First-principles data

Crystal  Symmetry  Method  Result
Bi2CmO4Cl  P4/mmm  r²SCAN  largest magnetic moment from the spin density integrated over an atomic sphere 6.49 μ_B
SrTiF5  C2/c  r2SCAN+U  energy above the ground-state hull 31 meV atom⁻¹; mass density 4.12 g/cm³
Ba2RhIrGe2  P-4m2  r2SCAN+rVV10  minimum iridium–germanium bond distance d_min 2.46 angstrom; minimum rhodium–germanium bond distance d_min 2.46 angstrom; minimum barium–germanium bond distance d_min 3.34 angstrom
Zr5Sb3Se  P6_3/mcm  r²SCAN  main component V_zz of the EFG tensor at Sb 12.5 ×10²¹ V/m²; (V_xx − V_yy)/V_zz at the Sb site 0.19; Sb NQCC (absolute value) 164 MHz; highest Sb NQR frequency 48.8 MHz; main component V_zz of the EFG tensor at Se -7.99 ×10²¹ V/m²; (V_xx − V_yy)/V_zz at the Se site 0.00